Calculated properties

| Crystal | Case | Functional | Remark | Result |
|---|---|---|---|---|
| the gas-phase dissociative ionization e⁻ + NbF5(NHMe2) → NbF5 + HNMe2⁺ + 2 e⁻ | - | r²SCAN-D4//ωB97X-D3(BJ) | not checked against measurements | 0 K thermochemical threshold energy 9.28 eV |
| gaseous NbCl5(py) | name: pentachloro(pyridine)niobium | binary-encounter-Bethe (BEB) theory on Hartree-Fock orbitals with an ωB97M-V threshold | not checked against measurements | total electron impact ionisation cross-section at 12 eV 0.327 Å²; total electron impact ionisation cross-section at 15 eV 3.21 Å²; total electron impact ionisation cross-section at 20 eV 10.0 Å²; total electron impact ionisation cross-section at 30 eV 19.7 Å²; total electron impact ionisation cross-section at 50 eV 27.9 Å²; total electron impact ionisation cross-section at 70 eV 29.7 Å² |
| monoclinic ZrO2(010) between TiN(001) electrodes | added Al atom (bonded to 5 O at 1.82 to 2.10 Å and 1 N at 2.32 Å; 2.4 Å into the monoclinic ZrO2(010) from the electrode's outer plane) at Al on Zr's site (2.4 Å into the monoclinic ZrO2(010) from the electrode's outer plane) in a stack | LAK ΔSCF on r²SCAN geometries | atoms' shifts narrowly missed their lab check; one small model of the interface; the stack has a lower, rebuilt form; includes a wider rearrangement of the stack; the stack's own moments are left out; the oxide's binding energies are probably too high | Al 2p CEBE (zero at E_F, scale calibrated to one measured line) 75.11 eV |
| N2 adsorbed on Ru(0001) precovered with 1.3 dmpd per nm² | 1.59 nm² cell, dmpd: 2,4-dimethylpentadienyl | rev-vdW-DF2 | this method missed its lab check on clean surfaces | binding energy to the surface (negative if bound) -0.74 eV |
| half-monolayer (2×1) phase of O in triply coordinated sites on Mo(110) | surface Mo atom (bonded to O and 10 Mo, and to O of the adsorbate; 1.1 Å below the adsorbate-free surface's top heavy atom) beside reacted 2,2,6,6-tetramethyl-3,5-heptanedione (enol) (split into C11H19O2 (on Mo) and H (on O)), θ = 0.55 nm⁻² | r²SCAN on r²SCAN+rVV10 geometries | other products may be lower | Mo Bader charge (ground state) 0.51 e; net Bader charge of the core-ionized molybdenum atom, core-hole charge included 0.07 e |
| second transition state in the aqueous cleavage of the Zn-O bond of Zn(OH)(H2O)2-OGa(OH)2(H2O) (a cluster model of an oxide of In, Ga, Zn or Sn, such as IGZO or ITO) by HF2⁻ | 3 further explicit waters, etchant at 1 mol/L, a path on which the metal first binds the new group; at this point: Zn-F forms | B3LYP-D4/C-PCM | - | angle between the forming bond and the leaving-group bond 69 ° |
| nickel substituted for silicon at the (112)[1-10] symmetrical tilt grain boundary in C11b-structured WSi2 | solute coverage of one atom per 0.82 nm² | GGA-PBEsol | not checked against measurements; the solute relaxes over 1 Å off that site | energy of the solute at its most stable segregation site minus that on a substitutional site in bulk WSi2 -0.89 eV |
| Tm-doped m-HfO2 (P21/c), 6.25 cat% Tm, with 1.56% compensating O vacancies | relaxed lattice parameters and positions (zero stress), one Hf30Tm2O63 SQS, no configurational averaging | r2SCAN meta-GGA | - | orientationally averaged static dielectric constant, clamped cell 17.4; lowest principal low-frequency permittivity at constant strain, electronic plus ionic 14.6; intermediate principal value of the clamped static dielectric tensor 18.1; largest principal static dielectric constant at fixed strain 19.5 |
| S-adsorbed TiN(100) (θ = 11.2 S/nm², initially adsorbate-free surface) | lateral cell area of 0.71 nm² | r²SCAN+rVV10 | a rebuilt layer, which a real surface needn't reach; from a provisional projection | mean ICOHP in the starting surface of the titanium–nitrogen back bonds that remain intact, surface Ti subsequently bonded to 3 added S -3.39 eV; final-state average ICOHP of the unbroken back bonds to N of surface Ti atoms having 3 added S neighbors -3.60 eV |
| aqueous-phase reaction of HF, with H3O⁺, on GeH3-H that breaks its Ge-H bond | direct mechanism with no adduct intermediate, 3 additional explicit waters, preformed etchant complex at 1 mol/L | B3LYP-D4/C-PCM | this method missed its lab check; ωB97M-V's barriers for Ge and SiGe are far above those from measured etch rates | rise in G at 25 °C evaluated between the same two points as the ωB97M-V barrier 132.2 kJ mol⁻¹ |
| antipolar Pbca HfO2 (001) slab in vacuum (6 cation layers) | indexing cell 10.0 Å × 5.2 Å × 5.0 Å, H2O uptake of 2 per 52 Å² per side | r²SCAN on r²SCAN+rVV10 geometries | the same calculation in r2SCAN+rVV10 missed its lab check; the bare film is only metastable | energy of adsorption on the initially bare film, per H2O (negative when energetically favoured) -1.849 eV |
| bare Pt(111) | ordered monolayer of the carboxylic acid C7H5F9O2 (R-COOH → RCOO* + ½ H2, R = 1H,1H,2H,2H-perfluorohexyl), 3.75 molecules per nm², 1 per cell | optB88-vdW on rev-vdW-DF2 geometries | not checked against measurements | average reaction energy per adsorbate (uncoated surface and gas as reference, negative = favourable) -0.97 eV |